Calculated properties

TiCoCu2 (P4mm) was studied in EAM (force field) (remark: doubtful: it relaxed to a cell whose proportions differ from the given one's by over 8%), where its average volume per atom equals 13 Å^3/atom.